BaPt2In2 [I4/mmm] by r²SCAN+rVV10, for the best-conducting or the mean polarisation (remark: above a zero of ε1 at 2.25 eV that is too damped to count) => energy of the first plasmon for the polarisation of highest conductivity or averaged over polarisations 11.23 eV
TaSiTe [P4/nmm] by r²SCAN+rVV10, for the best-conducting or the mean polarisation (remark: above a zero of ε1 at 1.33 eV that is too damped to count) => energy of the first plasmon for the polarisation of highest conductivity or averaged over polarisations 19.21 eV
TiSnS2 [R-3m] by r²SCAN+rVV10, for the best-conducting or the mean polarisation => energy of the first plasmon for the polarisation of highest conductivity or averaged over polarisations 7.73 eV
CsIr2Bi2 [I4/mmm], wavelength: 633, thickness: 10 by r²SCAN, for the best-conducting or the mean polarisation => energy of the first plasmon for the polarisation of highest conductivity or averaged over polarisations 0.76 eV